With r2SCAN, we obtain for LiFeBr4 (space group I-4) a lowest optical phonon frequency at Γ (imaginary shown as negative) of 38.93 cm⁻¹.
With r²SCAN+rVV10, we obtain for Ge5SnS5Te (space group P3m1, no. 156) ((0001)-plane biaxial strain: -3.6%) (remark: doubtful: it relaxed to a cell whose proportions differ from the given one's by over 8%) a lowest optical phonon frequency at Γ (imaginary shown as negative) of 13.63 cm⁻¹.